Computed values

Compound	Case	Theory	Remark	log10[k(250 °C)/s⁻¹] for the adsorbed precursor state reacting
amorphous HfO2 surface bearing 6.7 OH groups per nm²	reaction [C7H5O2]* + Hf(NMe2)4 → NMe2* + [C7H5O2]Hf(NMe2)3* (Hf(NMe2)4 = tetrakis(dimethylamido)hafnium) at a full inhibitor layer of benzoic acid (bound by PhCOOH + OH* → C7H5O2* + H2O; 5.0 per nm²), less one molecule per cell,, A = 1.19 nm², P = 10 Pa	transition-state theory on optB88-vdW//r2SCAN+rVV10	not checked against measurements; from a constrained structure, not a true saddle; one patch of a glass that a learned potential made; with estimated vibrations	-29.1